We ran HSE on KAg3ZrSe2S2 [Cmm2, #35] (+1% biaxial strain parallel to (001)) and found that its volume per atom is 29.3 Å³ per atom.
We ran SevenNet-l3i5 (machine-learned potential) on BaBi2Sc2Se7 [R32, #155] and found that its volume per atom is 42.8 Å³ per atom.